trigonal intermetallic MgYRh₂Sn₂ [P-3m1], with the lattice vectors of MgYRh₂Ge₂; DFT (PBEsol); C33 186.8 GPa; C44 89.23 GPa; Poisson's ratio (Hill) 0.332; polycrystalline longitudinal sound velocity 5.406 km s⁻¹; transverse wave speed c_T in a polycrystalline solid 2.713 km s⁻¹; Debye temperature from elastic constants 352.0 K